Calculated properties

evGW0@r2SCAN gives Rb2LiSb (F-43m) a theoretical Eg of 1.96 eV.

DFT (r2SCAN) gives ZrRuZnIn (F-43m, no. 216) a ΔEf of -0.28 eV/atom.

DFT (r2SCAN) gives Au5Sn (C2, no. 5) an Au-site bond length averaged over the 12 nearest neighbours of 2.963 Å.

GAM predicts that YCu3Ge (P4mm, no. 99) has a mean atomic volume of 17.2 Å^3/atom.

revTPSS predicts that RuRh7 (Fm-3m, no. 225) (in the RuPt7 lattice) (remark: doubtful) has a DOS within ~0.2 eV of EF of 1.474 states/eV per atom.

hybrid DFT (HSE06) gives Mn5Al3 (Im-3m, no. 229) a ΔEf of -0.05 eV/atom.

DFT (r2SCAN) gives KAgAcScSe4 (P2/m, no. 10) a density of 5.546 g/cm^3, a mean NN distance of 2.892 Å, a length of lattice vector a of 7.358 Å, a unit-cell parameter b of 4.230 Å, a lattice constant c of 7.553 Å and a lattice angle β of the conventional cell of 110.6 degrees.

hybrid DFT (HSE06) predicts that WSTe (F-43m, no. 216) (in the SnSTe lattice) has a DOS within ~0.4 eV of EF of 0.658 states/eV per atom.

DFT (PBEsol) gives LuInO2F2 (Pc, no. 7) a transverse acoustic velocity vT in polycrystalline form of 2.457 km/s and a ΘD (elastic) of 349.9 K.

DFT (PBEsol) gives TlSeO3F (P21/m, no. 11) a me* of 0.69 m_0.

DFT-LDA gives LiBa2AgP2 (P-6m2, no. 187) a mh* (harmonic average over directions) of 0.147 m_0.

HISS predicts that LaAg2GeSi (I4mm, no. 107) ((001)-plane biaxial strain: +2.4%, cell clamped out of plane) (remark: without LO-TO splitting) has a highest phonon wavenumber at q = 0 (without LO–TO splitting) of 351 cm-1.

PET-MAD-S 1.6 (machine-learned potential) gives AlZn3P2 (C2/m, no. 12) a maximum phonon frequency at Γ (simulation cell) of 421.1 cm-1 and an energy of mixing ΔE_mix (reference states: Al2P and Zn2P, both in space group P-3m1) of 5.256 meV atom⁻¹.

mBEEF gives LaPtAsO (P4/nmm, no. 129) a ΔEf of -2.10 eV/atom.

DFT (r2SCAN) predicts that Fe2CoPtNi2 (P4mm) (-1.6% biaxial strain in the (110) plane) has a strain perpendicular to the (110) plane of 2.535 %.

hybrid DFT (HSE06) predicts that RuIrGe2 (P4/mmm, no. 123) has a theoretical Eg of 0.00 eV.

DFT (PBEsol) predicts that ZrFeRhGa (F-43m) (+0.75% biaxial strain in the (001) plane) has a mean atomic volume of 14.4 Å^3/atom.

hybrid DFT (HSE06) predicts that RuAl2 (Fddd) (-1% biaxial strain in the (001) plane) has a theoretical minimum direct energy gap of 1.766 eV, a strain energy Es of 3.427 meV atom⁻¹ and an average in-plane normal stress (+ tensile, − compressive) of -4.115 GPa.

DFT (r2SCAN) gives Ta2Nb2C3 (R3m, no. 160) a mean atomic volume of 12.4 Å^3/atom.

HISS+SOC gives Hf2ZrGa3Al6 (Fmmm, no. 69) (at p = 4 GPa) a DOS within ~0.4 eV of EF of 0.225 states/eV per atom.

DFT-LDA predicts that Ru3Al2Sn (P-3m1, no. 164) has a ΔEf of -0.46 eV/atom.

DFT (PBEsol) predicts that Si3Ge (Fm-3m) (on the lattice of Ga3Ge) (remark: doubtful: the k-mesh, or the interpolation on it, may be too coarse) has a DOS within ~0.2 eV of EF of 0.468 states/eV per atom and an average vF of 13.50 10⁵ m/s.

evGW0@r2SCAN gives BeCd2Te3 (P3m1) (-2.4% biaxial strain in the (0001) plane) a theoretical Eg of 2.00 eV.

DFT (PBEsol) predicts that Mn5Fe (Cmmm) (remark: doubtful) has a min. optical phonon freq. at Γ (imag. as negative) of 162.0 cm-1.